Calculated properties

Compound, System, Method, Remark, Result
amorphous phase of InGaZnO4 (270 K/ps quench), "O atom (neighbours Ga at 1.84 Å (which has 4 O), Zn at 2.02 Å (4 O), In at 2.03 Å (4 O); 3.01 Å from the defect) at an O vacancy (charge 0; the missing O was bonded to 1 In and 2 Zn; nearest metals Zn at 1.7 Å, Zn at 1.7 Å, In at 2.5 Å, Ga at 3.6 Å and Zn at 3.6 Å), convolved with a 1 eV broadening function, energies calibrated on the observed peak of ZnO", r2SCAN with half a core hole, not checked against measurements; a learned potential made the glass, "O K-edge XANES peak height (absolute cross section, peak 1 of 5) 0.47 Mb; O K-edge XAS intensity at the top of peak 2 of 5 (as a cross section) 1.33 Mb; O K-edge XANES peak cross-section (peak 3 of 5) 0.73 Mb; O K-edge XAS intensity at the top of peak 4 of 5 (as a cross section) 0.67 Mb; O K-edge XAS intensity at the top of peak 5 of 5 (as a cross section) 0.57 Mb"
amorphous phase of In-Ga-Zn-O with 3:1:1 cation stoichiometry, "O atom (neighbours Ga at 1.89 Å (which has 4 O), Zn at 2.03 Å (4 O), In at 2.23 Å (5 O), In at 2.39 Å (6 O)), non-defective cell, melt-quench realization 5, spectrum broadened by 1 eV, photon energies calibrated using the experimental ZnO peak", r2SCAN with a full core hole, not checked against measurements; a learned potential made the glass, "O K-edge XANES peak height (absolute cross section, peak 1 of 3) 0.92 Mb; O K-edge XAS intensity at the top of peak 2 of 3 (as a cross section) 0.93 Mb; O K-edge XANES peak cross-section (peak 3 of 3) 0.82 Mb"
amorphous Ga-Zn oxide (Ga:Zn = 1:5), "O atom (neighbours Ga at 1.83 Å (which has 4 O), Zn at 1.95 Å (4 O), Zn at 2.04 Å (4 O), Zn at 2.10 Å (5 O)), defect-free, quenched sample 2, 1 eV broadening, energy scale calibrated to ZnO's measured peak", r2SCAN with half a core hole, not checked against measurements; a learned potential made the glass, "O K-edge XANES peak height (absolute cross section, peak 1 of 5) 0.99 Mb; O K-edge XAS intensity at the top of peak 2 of 5 (as a cross section) 1.16 Mb; O K-edge XANES peak cross-section (peak 3 of 5) 1.07 Mb; O K-edge XAS intensity at the top of peak 4 of 5 (as a cross section) 0.75 Mb; O K-edge XAS intensity at the top of peak 5 of 5 (as a cross section) 0.52 Mb"
amorphous gallium-zinc oxide (1:1 Ga:Zn), "O atom (neighbours Ga at 1.84 Å (which has 4 O), Ga at 1.96 Å (5 O), Zn at 2.02 Å (4 O); 1.92 Å from the defect) at an O vacancy (charge +2; the missing O was bonded to 2 Ga and 1 Zn; nearest metals Ga at 1.9 Å, Ga at 2.0 Å, Zn at 2.2 Å, Zn at 3.1 Å and Ga at 3.2 Å), convolved with a 1 eV broadening function, energies calibrated on the observed peak of ZnO", LAK with a full core hole on r2SCAN geometries, not checked against measurements; a learned potential made the glass, "O K-edge XANES peak height (absolute cross section, peak 1 of 2) 1.04 Mb; O K-edge XAS intensity at the top of peak 2 of 2 (as a cross section) 0.43 Mb"
amorphous indium-zinc oxide (5:1 In:Zn), "O atom (neighbours Zn at 1.88 Å (which has 4 O), In at 2.02 Å (5 O), In at 2.08 Å (6 O); 3.49 Å from the defect) at an O vacancy (charge +2; the missing O was bonded to 4 In; nearest metals In at 2.3 Å, In at 2.7 Å, In at 2.7 Å, In at 2.9 Å and In at 3.5 Å), convolved with a 1 eV broadening function, energies calibrated on the observed peak of ZnO", r2SCAN with a full core hole, not checked against measurements; a learned potential made the glass; includes a lasting rearrangement of the glass, "O K-edge XANES peak height (absolute cross section, peak 1 of 5) 0.88 Mb; O K-edge XAS intensity at the top of peak 2 of 5 (as a cross section) 0.64 Mb; O K-edge XANES peak cross-section (peak 3 of 5) 0.69 Mb; O K-edge XAS intensity at the top of peak 4 of 5 (as a cross section) 0.67 Mb; O K-edge XAS intensity at the top of peak 5 of 5 (as a cross section) 0.40 Mb"
amorphous gallium-zinc oxide (5:1 Ga:Zn), "O atom (neighbours Ga at 1.82 Å (which has 4 O), Zn at 1.95 Å (4 O), Zn at 2.01 Å (4 O)), non-defective cell, melt-quench realization 1, spectrum broadened by 1 eV, photon energies calibrated using the experimental ZnO peak", LAK with a full core hole on r2SCAN geometries, not checked against measurements; a learned potential made the glass, "O K-edge XANES peak height (absolute cross section, peak 1 of 2) 1.04 Mb; O K-edge XAS intensity at the top of peak 2 of 2 (as a cross section) 0.65 Mb"
amorphous indium-gallium oxide (2:1 In:Ga), "O atom (neighbours Ga at 1.90 Å (which has 5 O), Ga at 1.91 Å (4 O), In at 2.25 Å (6 O), In at 2.43 Å (6 O); 3.97 Å from the defect) at an O vacancy (charge +2; the missing O was bonded to 1 In and 2 Ga; nearest metals Ga at 2.1 Å, In at 2.4 Å, Ga at 2.6 Å, In at 3.3 Å and In at 3.3 Å), convolved with a 1 eV broadening function, energies calibrated on the observed peak of ZnO", LAK with a full core hole on r2SCAN geometries, not checked against measurements; a learned potential made the glass, "O K-edge XANES peak height (absolute cross section, peak 1 of 3) 0.98 Mb; O K-edge XAS intensity at the top of peak 2 of 3 (as a cross section) 0.94 Mb; O K-edge XANES peak cross-section (peak 3 of 3) 0.38 Mb"
Ga2O3 (amorphous), "O atom (neighbours Ga at 1.82 Å (which has 4 O), Ga at 1.90 Å (6 O), Ga at 1.96 Å (6 O)), non-defective cell, melt-quench realization 8, spectrum broadened by 1 eV, photon energies calibrated using the experimental ZnO peak", r2SCAN with half a core hole, not checked against measurements; a learned potential made the glass, "O K-edge XANES peak height (absolute cross section, peak 1 of 2) 0.94 Mb; O K-edge XAS intensity at the top of peak 2 of 2 (as a cross section) 1.14 Mb"
amorphous phase of In-Ga-Zn-O with 2:1:1 cation stoichiometry, "O atom (of a hydroxyl; neighbours In at 2.12 Å (which has 6 O), In at 2.12 Å (6 O); H at 0.966 Å; 0.97 Å from the defect) at interstitial H (charge +1; as a hydroxyl; nearest metals In at 2.5 Å, In at 2.5 Å, Ga at 2.5 Å, Ga at 2.5 Å and In at 2.9 Å), convolved with a 1 eV broadening function, energies calibrated on the observed peak of ZnO", LAK with a full core hole on r2SCAN geometries, not checked against measurements; a learned potential made the glass, "O K-edge XANES peak height (absolute cross section, peak 1 of 3) 1.75 Mb; O K-edge XAS intensity at the top of peak 2 of 3 (as a cross section) 0.85 Mb; O K-edge XANES peak cross-section (peak 3 of 3) 0.88 Mb"
amorphous In-Ga-Zn oxide (In:Ga:Zn = 1:4:1), "O atom (neighbours Ga at 1.80 Å (which has 3 O), Ga at 1.95 Å (5 O), Zn at 1.95 Å (4 O); 2.7 Å from the defect) at an O vacancy (charge +2; the missing O was bonded to 1 In, 1 Ga and 1 Zn; nearest metals Ga at 2.4 Å, Zn at 2.6 Å, In at 2.6 Å, Ga at 2.8 Å and Ga at 2.9 Å), 1 eV broadening, energy scale calibrated to ZnO's measured peak", r2SCAN with half a core hole, not checked against measurements; a learned potential made the glass, "O K-edge XANES peak height (absolute cross section, peak 1 of 4) 0.99 Mb; O K-edge XAS intensity at the top of peak 2 of 4 (as a cross section) 0.98 Mb; O K-edge XANES peak cross-section (peak 3 of 4) 0.88 Mb; O K-edge XAS intensity at the top of peak 4 of 4 (as a cross section) 0.55 Mb"
amorphous In-Zn oxide (In:Zn = 2:1), "O atom (neighbours Zn at 2.02 Å (which has 4 O), In at 2.10 Å (5 O), In at 2.14 Å (4 O), In at 2.19 Å (6 O)), defect-free, quenched sample 6, 1 eV broadening, energy scale calibrated to ZnO's measured peak", r2SCAN with a full core hole, not checked against measurements; a learned potential made the glass, "O K-edge XANES peak height (absolute cross section, peak 1 of 3) 1.02 Mb; O K-edge XAS intensity at the top of peak 2 of 3 (as a cross section) 0.92 Mb; O K-edge XANES peak cross-section (peak 3 of 3) 0.92 Mb"
amorphous gallium-zinc oxide (1:2 Ga:Zn), "O atom (neighbours Zn at 1.91 Å (which has 4 O), Zn at 1.93 Å (4 O), Zn at 2.02 Å (4 O), Zn at 2.03 Å (4 O)), non-defective cell, melt-quench realization 7, spectrum broadened by 1 eV, photon energies calibrated using the experimental ZnO peak", LAK with a full core hole on r2SCAN geometries, not checked against measurements; a learned potential made the glass, "O K-edge XANES peak height (absolute cross section, peak 1 of 2) 1.23 Mb; O K-edge XAS intensity at the top of peak 2 of 2 (as a cross section) 0.34 Mb"